First-principles data

1. Sn2Hg3Ag4Se9 (P1, triclinic): HSE06 computed least direct gap 1.00 eV
2. WVAgO6 (P-1, triclinic), (101) slab: r2SCAN ionization energy 7.03 eV